Calculated properties

Within RPBE, the (102)[010] symmetric tilt grain boundary in C11b WSi2 (remark: not checked against measurements; a lower structure may exist) is found to have an EGB of 1.751 J/m^2.

a lone Ni adatom at an A-type step edge on the Ni(111) surface was studied in r2SCAN+rVV10 (remark: this method missed its lab check on barriers), where its hopping activation energy on the upper side of the step, on the terrace equals 0.130 eV, its edge-diffusion activation barrier at the lower step edge (hop mechanism) equals 0.495 eV, its E_hop for descent over the step (from the upper edge) equals 0.553 eV, its ESB for a descending hop (descent transition state relative to terrace transition state) equals 0.550 eV, its step-down diffusion barrier via atomic exchange, relative to the upper-edge site equals 0.349 eV and its Ehrlich–Schwöbel barrier via atomic exchange (saddle-point energy at the step minus that on the terrace) equals 0.346 eV.

Within r2SCAN+rVV10, one HCl molecule in organosilicate glass (SiCOH) with two methyl groups to three Si (modelled as Si27C18O45H54) (at one cell's bottleneck, centred 2.34 Å from the nearest atom of the undisturbed glass, closest contact H to H 1.97 Å, at the transition state) (remark: the glass is a bond-switching model; one of the path's saddles is unconfirmed, so the barrier may be too low; a lower path may be missing; the top is approximate, as no saddle converged) is found to have a highest harmonic normal-mode frequency of the gas species with the glass network fixed of 2910 cm-1, a 2nd highest harmonic frequency of the guest (host atoms fixed) of 230 cm-1, a 3rd highest harmonic frequency from the guest-only partial Hessian of 180 cm-1, a 4th highest guest harmonic frequency in the frozen-host approximation of 100 cm-1 and a 5th highest guest harmonic frequency in the frozen-host approximation of 70 cm-1.

An O atom (bonded to 2 In, 1 Ga and 1 Zn at 1.85 to 2.34 Å) in a-InGaZnO (In:Ga:Zn = 3:1:2) (pristine structure from quench run 6) was studied in HSE06 on r2SCAN geometries (remark: such values missed their lab check; a learned potential made the glass), where its C_Q(¹⁷O) equals -2.24 MHz.

A Sn atom (bonded to 2 Cl) of gaseous tin dichloride (SnCl2) (isolated molecule) was studied in HSE06 ΔSCF on r2SCAN+rVV10 geometries, where its core-level Sn 3d5/2 binding-energy shift (relative to Sn bonded to 4 C in gaseous SnMe4) equals 3.06 eV.

Within ωB97X-D3(BJ), gaseous AlCp (name: (cyclopentadienyl)aluminium) is found to have a distance from the aluminum centre to a ligand carbon atom of 2.333 Å.

The reaction CHO2* + H* → HCOOH at a full inhibitor layer of HCOOH (bound by HCOOH + NH2* → CHO2* + NH3; 4.3 per nm²) on NH2/NH-terminated amorphous Si3N4 (4.3 NH2/nm², 4.3 NH/nm²) (1.16 nm² surface unit cell) was studied in transition-state theory on rev-vdW-DF2//r2SCAN+rVV10 (remark: r2SCAN+rVV10 missed its lab check on layers' densities and losses; its edge-sharing tetrahedra may be unusually reactive; no saddle was found; one patch of a glass that a learned potential made; the loss may only thin the layer; the slab has a lower form; with estimated vibrations), where its base-10 logarithm of the per-site net rate in s⁻¹ at 150 °C, assuming no competing reactions equals -34.7, its base-10 logarithm of the per-site net rate in s⁻¹ at 250 °C, assuming no competing reactions equals -24.9, its base-10 logarithm of the per-site net rate in s⁻¹ at 350 °C, assuming no competing reactions equals -18.2 and its base-10 logarithm of the per-site net rate in s⁻¹ at 450 °C, assuming no competing reactions equals -13.5.

the reaction Mo((CH3)3CN)(N(CH3)2)* → Mo(N(CH3)2)* + (CH3)3CN* on Mo/N-terminated β-Mo2N(001) was studied in r2SCAN+rVV10//rev-vdW-DF2 (remark: this method puts whole depositions too far uphill; the program warned about an electronic state), where its reaction energy at infinite separation of the adsorbed species equals 1.13 eV.